Computed values

Q: What does r²SCAN+rVV10 with HSE06 band edges give for MgO(100) grown on Mg₂Ge(110)?
A: The valence offset (film less substrate) is -3.48 eV and the conduction offset (film less substrate) is 2.80 eV.